DFT results

Crystal & Symmetry & Functional & Real dielectric function ε$_{1}$(633 nm) & Optical dielectric constant (imaginary part, 633 nm) \\
\hline
Mg$_{6}$Zn$_{5}$In & P2/m, monoclinic & r2SCAN & -22 & 10 \\